Calculated properties

DFT-PBE predicts that substitutional antimony on the chromium site in SrCrO2 (P4/mmm, no. 123) (1 in 8) has a net spin moment of the cell of 3 μB and a largest spin moment on one atom of 2.955 μB.
DFT-PBEsol gives substitutional zinc on the sodium site in NaLaO2 (R-3m, no. 166) (1 in 7) (remark: doubtful) a net spin moment of the cell of 0.999 μB.
DFT-PBEsol predicts that substitutional phosphorus on the sulfur site (site 1 of 3) in ordered CdS0.5Se0.5 (P1, no. 1) (1 in 6) (remark: doubtful) has a net spin moment of the cell of 0.417 μB and a largest spin moment on one atom of 0.068 μB.
DFT-r2SCAN predicts that substitutional europium on the lanthanum site in La2O2Se (P-3m1, no. 164) (1 in 12) has a net spin moment of the cell of 6.005 μB and a largest spin moment on one atom of 6.094 μB.
DFT-PBEsol gives substitutional nitrogen on the oxygen site (site 6 of 8) in HfZr2TiO8 (Pm, no. 6) (1 in 16) (remark: doubtful) a net spin moment of the cell of 1 μB and a largest spin moment on one atom of 0.523 μB.
DFT (LDA) gives substitutional strontium on the rubidium site (site 1 of 2) in Rb2CaSnCl6 (R3, no. 146) (1 in 6) a net spin moment of the cell of 1 μB and a largest spin moment on one atom of 0.273 μB.
PBE+U gives substitutional aluminum on the zinc site (site 1 of 2) in α-Zn3V2O8 (1 in 6) a net spin moment of the cell of 1 μB and a largest spin moment on one atom of 0.328 μB.
DFT-PBE gives substitutional barium on the lanthanum site in La2O3 (C2/m, no. 12) (under -4.5% of biaxial strain in the (11-20) plane, 25% Ba) (remark: doubtful) a net spin moment of the cell of 0.000 μB and a largest spin moment on one atom of 0.000 μB.
PBE+D3(BJ) predicts that neutral tellurium on the cadmium site in a sheet of PbCdTe2 (36-atom cell) (remark: doubtful: the moment doesn't fit the electron count, so bands are partly filled on this k-mesh) has a net spin moment of the cell of 0.869 μB and a largest spin moment on one atom of 0.170 μB.
r2SCAN+D3(BJ) gives substitutional antimony on the silicon site (site 1 of 2) in ordered Ge0.25Si0.75O2 (C2, no. 5) (1 in 12) a net spin moment of the cell of 1 μB and a largest spin moment on one atom of 0.203 μB.
DFT-PBEsol gives Mg8O7N (Fmmm, no. 69) (close pair) a net spin moment of the cell of 2 μB, a largest spin moment on one atom of 0.516 μB and an interaction energy of the pair (negative for attraction) of -0.542 eV.
DFT-PBEsol predicts that substitutional antimony on the silicon site in Mg2SnSiO6 (R3, no. 146) (1 in 4) has a net spin moment of the cell of 0.926 μB and a largest spin moment on one atom of 0.203 μB.